DFT results

crystal & case & theory & remark & initial-state O 1s core-level binding energy shift relative to the O average in the defect-free film [eV] & initial-state ΔBE(O 1s) vs. the same atom without the defect [eV] \\
\hline
amorphous InGaZnO4 of low density (5.24 g/cm³) & O atom (bonded to 2 In and 2 Zn; 2.70 Å from the defect) at an O vacancy holding one H (charge +1; as H on metal; the missing O was bonded to 1 In, 1 Ga and 1 Zn; nearest metals Zn at 1.8 Å, In at 2.0 Å, Ga at 2.8 Å, Zn at 3.0 Å and Zn at 3.3 Å) & r2SCAN & not checked against measurements; a learned potential made the glass; the structure isn't a minimum in HSE06; without the cell's charged background, about 0.2 eV higher per unit of positive charge; with the core hole its sign may differ & -0.03 & 0.17 \\